Calculated properties

Compound & Case & Theory & Remark & Slab KE at t = 67.2 fs [eV] & Slab KE at t = 70.2 fs [eV] & Slab KE at t = 121.2 fs [eV] & Slab KE at t = 143.7 fs [eV] & Slab KE at t = 181.2 fs [eV] & Slab KE at t = 257.7 fs [eV] \\
\hline
F- and NH-containing amorphous Si$_{3}$N$_{4}$ after atomic rearrangement & one impact of a neutral 5 eV O atom, incidence normal to the surface, impact site 0.1 Å from the uppermost Si atom, passing 0.69 Å from F sitting 0.6 Å above the top and 0.10 Å from Si sitting 0.8 Å below the top, target at 0 K, depths relative to the host's topmost atom, positive down & r²SCAN molecular dynamics & the total energy wasn't well conserved; one trajectory, not a mean; a learned potential made the glass & 1.86 & 2.70 & 2.43 & 2.48 & 3.70 & 2.99 \\